Computed values

O6Si2Zr [C2/c], Nb_Zr, growth conditions most conducive to defect formation by r²SCAN with HSE06 band edges => charge-state +1 formation energy (EF at the VB maximum) -3.85 eV, charge-state 0 formation energy (EF at the VB maximum) 0.35 eV, charge-state -1 formation energy (EF at the VB maximum) 5.94 eV, charge-state -2 formation energy (EF at the VB maximum) 12.28 eV, charge-state -3 formation energy (EF at the VB maximum) 19.47 eV
BaN2Si [Cmce], Ba_i, growth conditions most conducive to defect formation by r²SCAN with HSE06 band edges (remark: further charges may be stable) => charge-state +2 formation energy (EF at the VB maximum) 2.10 eV, charge-state +1 formation energy (EF at the VB maximum) 4.73 eV, charge-state 0 formation energy (EF at the VB maximum) 7.83 eV
L-FMg2N, N_F, growth conditions most conducive to defect formation by r²SCAN with HSE06 band edges => charge-state -1 formation energy (EF at the VB maximum) 4.50 eV, charge-state -2 formation energy (EF at the VB maximum) 6.60 eV
Hf3GeO8 [I-42m], Sb on Ge's site, in the growth that favours it most by r²SCAN with HSE06 band edges => charge-state +1 formation energy (EF at the VB maximum) -2.02 eV, charge-state 0 formation energy (EF at the VB maximum) 2.25 eV, charge-state -1 formation energy (EF at the VB maximum) 6.20 eV
cubic yttria [Ia-3], V_O, growth conditions most conducive to defect formation by r²SCAN with HSE06 band edges (remark: further charges may be stable) => charge-state +2 formation energy (EF at the VB maximum) -6.63 eV, charge-state +1 formation energy (EF at the VB maximum) -3.66 eV, charge-state 0 formation energy (EF at the VB maximum) 0.53 eV, charge-state -1 formation energy (EF at the VB maximum) 5.82 eV, charge-state -2 formation energy (EF at the VB maximum) 11.59 eV
barium tetragermanate (BaGe4O9) [P321], Sb_Ge, Wyckoff 1a (0, 0, 0), at the chemical potential limit that most favors the defect by r²SCAN with HSE06 band edges => charge-state +1 formation energy (EF at the VB maximum) -3.13 eV, charge-state -1 formation energy (EF at the VB maximum) 5.69 eV
ferroelectric lithium tantalate [R3c], Ta_i, growth conditions most conducive to defect formation by r²SCAN with HSE06 band edges => charge-state +1 formation energy (EF at the VB maximum) -0.76 eV
BaWO4 [P21/c], C on O's site, site 4e at 0.22 0.73 0.55, in the growth that favours it most by r²SCAN with HSE06 band edges (remark: further charges may be stable) => charge-state +2 formation energy (EF at the VB maximum) -1.75 eV
cubic barium stannate [Pm-3m], Mn_Sn, growth conditions most conducive to defect formation by r²SCAN with HSE06 band edges (remark: further charges may be stable) => charge-state 0 formation energy (EF at the VB maximum) 0.96 eV
OI-hafnia, Ni_Hf, growth conditions most conducive to defect formation by r²SCAN with HSE06 band edges (remark: further charges may be stable) => charge-state +4 formation energy (EF at the VB maximum) -0.41 eV, charge-state +3 formation energy (EF at the VB maximum) 0.13 eV, charge-state +2 formation energy (EF at the VB maximum) 0.84 eV, charge-state +1 formation energy (EF at the VB maximum) 2.31 eV, charge-state 0 formation energy (EF at the VB maximum) 3.07 eV, charge-state -1 formation energy (EF at the VB maximum) 4.53 eV
Ca3Al3NbSi2O14 [P321], Nb vacancy, in the growth that favours it most by r²SCAN with HSE06 band edges => charge-state +3 formation energy (EF at the VB maximum) 3.86 eV, charge-state +2 formation energy (EF at the VB maximum) 4.52 eV, charge-state +1 formation energy (EF at the VB maximum) 6.17 eV, charge-state 0 formation energy (EF at the VB maximum) 7.23 eV, charge-state -1 formation energy (EF at the VB maximum) 9.12 eV, charge-state -2 formation energy (EF at the VB maximum) 11.83 eV
In4O12Sn3 [P1], Cr_Sn, Wyckoff 1a (0.4, 0.69, 0.86), at the chemical potential limit that most favors the defect by r²SCAN with HSE06 band edges => charge-state +1 formation energy (EF at the VB maximum) -1.07 eV, charge-state 0 formation energy (EF at the VB maximum) 0.75 eV
GeO8Zr3 [I-42m], Gd_Zr, Wyckoff 2a (0, 0, 0), at the chemical potential limit that most favors the defect by r²SCAN with HSE06 band edges => charge-state 0 formation energy (EF at the VB maximum) 2.08 eV, charge-state -1 formation energy (EF at the VB maximum) 2.74 eV
Nb3O24Sc11 [P1], Ti_Nb, Wyckoff 1a (0.75, 0.75, 0.75), at the chemical potential limit that most favors the defect by r²SCAN with HSE06 band edges => charge-state -1 formation energy (EF at the VB maximum) 2.22 eV
scheelite-type yttrium orthovanadate, Mn substitutional on Y, growth conditions most conducive to defect formation by r²SCAN with HSE06 band edges => charge-state +3 formation energy (EF at the VB maximum) -1.06 eV, charge-state 0 formation energy (EF at the VB maximum) 1.51 eV
K2CdO2 [Pbcn], Cl on O's site, in the growth that favours it most by r²SCAN with HSE06 band edges => charge-state +1 formation energy (EF at the VB maximum) -0.67 eV, charge-state 0 formation energy (EF at the VB maximum) 2.00 eV
Ba5O6Sr [C2/m], Ni_Sr, growth conditions most conducive to defect formation by r²SCAN with HSE06 band edges => charge-state +2 formation energy (EF at the VB maximum) 0.20 eV, charge-state +1 formation energy (EF at the VB maximum) 0.53 eV
HfMgN2 [I41/amd], O_N, growth conditions most conducive to defect formation by r²SCAN with HSE06 band edges (remark: further charges may be stable) => charge-state +1 formation energy (EF at the VB maximum) -1.38 eV, charge-state 0 formation energy (EF at the VB maximum) 0.40 eV
AgLa2OP2 [C2/m], F_O, growth conditions most conducive to defect formation by r²SCAN with HSE06 band edges (remark: further charges may be stable) => charge-state +1 formation energy (EF at the VB maximum) 0.23 eV
O8PbSe2U [Pmc21], Nb_U, growth conditions most conducive to defect formation by r²SCAN with HSE06 band edges => charge-state 0 formation energy (EF at the VB maximum) 2.48 eV, charge-state -1 formation energy (EF at the VB maximum) 3.74 eV
Sr2InNbO6 [P21/c], Cr on Nb's site, in the growth that favours it most by r²SCAN with HSE06 band edges (remark: further charges may be stable) => charge-state +1 formation energy (EF at the VB maximum) -0.16 eV, charge-state 0 formation energy (EF at the VB maximum) 1.41 eV, charge-state -1 formation energy (EF at the VB maximum) 3.51 eV, charge-state -2 formation energy (EF at the VB maximum) 6.43 eV
wurtzite gallium nitride [P63mc], S_N, growth conditions most conducive to defect formation by r²SCAN with HSE06 band edges (remark: further charges may be stable) => charge-state +1 formation energy (EF at the VB maximum) -0.75 eV
lithium ditungstate (Li2W2O7) [P-1], S_O, Wyckoff 2i, x = 0.08, y = 0.71, z = 0.87, growth conditions giving the defect its lowest formation energy by r²SCAN with HSE06 band edges (remark: further charges may be stable) => charge-state +1 formation energy (EF at the VB maximum) -0.55 eV
CuNbO3 [P21/c], Mg_Cu, growth conditions most conducive to defect formation by r²SCAN with HSE06 band edges (remark: further charges may be stable) => charge-state +1 formation energy (EF at the VB maximum) -0.40 eV
wurtzite-derived magnesium germanium nitride, Ge_i, growth conditions most conducive to defect formation by r²SCAN with HSE06 band edges (remark: further charges may be stable) => charge-state +4 formation energy (EF at the VB maximum) -1.85 eV, charge-state +3 formation energy (EF at the VB maximum) 0.50 eV
O4Sr2Zr [Pbam], Fe_Zr, growth conditions most conducive to defect formation by r²SCAN with HSE06 band edges (remark: further charges may be stable) => charge-state +2 formation energy (EF at the VB maximum) 0.92 eV, charge-state +1 formation energy (EF at the VB maximum) 0.00 eV, charge-state 0 formation energy (EF at the VB maximum) 1.24 eV
AsBaLi [P-6m2], Ba_i, growth conditions most conducive to defect formation by r²SCAN+rVV10 with HSE06 band edges (remark: further charges may be stable) => charge-state +1 formation energy (EF at the VB maximum) 1.85 eV, charge-state 0 formation energy (EF at the VB maximum) 2.87 eV
ordered Hg0.5Cd0.5O [R-3m], F_O, reservoirs: phases into which the host would decompose by r²SCAN with HSE06 band edges (remark: further charges may be stable) => charge-state +1 formation energy (EF at the VB maximum) -0.49 eV
hafnium pyrovanadate (HfV2O7) [Pa-3], Co_Hf, growth conditions most conducive to defect formation by r²SCAN with HSE06 band edges (remark: further charges may be stable) => charge-state +3 formation energy (EF at the VB maximum) 0.93 eV, charge-state +2 formation energy (EF at the VB maximum) 0.80 eV, charge-state +1 formation energy (EF at the VB maximum) 1.44 eV, charge-state 0 formation energy (EF at the VB maximum) 2.40 eV, charge-state -1 formation energy (EF at the VB maximum) 4.12 eV, charge-state -2 formation energy (EF at the VB maximum) 6.77 eV
Cd2B2O5 [P-1], interstitial Cd, in the growth that favours it most by r²SCAN with HSE06 band edges (remark: further charges may be stable) => charge-state +1 formation energy (EF at the VB maximum) 0.02 eV
yttrium aluminum garnet (YAG), Ti_Y, growth conditions most conducive to defect formation by r²SCAN with HSE06 band edges => charge-state 0 formation energy (EF at the VB maximum) 0.90 eV
RbLaW2O8 [C2/m], W on La's site, in the growth that favours it most by r²SCAN with HSE06 band edges => charge-state -3 formation energy (EF at the VB maximum) 17.62 eV